First-principles data

Ti5NbIr6 (Immm) / SevenNet-l3i5 (machine-learned potential) / lowest optical phonon frequency at Γ (imaginary shown as negative): 48.12 cm-1
orthorhombic Ta4IrAg3 (Pmmm) / PBEsol / lowest optical phonon frequency at Γ (imaginary shown as negative): 80.72 cm-1